First-principles data

Crystal  Space group  Theory  Result
CaCuF5  C2/c  r²SCAN  Ca-site Vzz 1.83 ×10²¹ V/m²; EFG asymmetry (Ca) 0.90; magnitude of CQ(Ca) 1.80 MHz; highest nuclear quadrupole resonance frequency of calcium 0.353 MHz; Cu-site Vzz 6.96 ×10²¹ V/m²; EFG asymmetry (Cu) 0.89
CaCu8In3  R3m  r²SCAN  Ca-site Vzz -0.73 ×10²¹ V/m²; EFG asymmetry (Ca) 0.00; magnitude of CQ(Ca) 0.716 MHz; highest nuclear quadrupole resonance frequency of calcium 0.154 MHz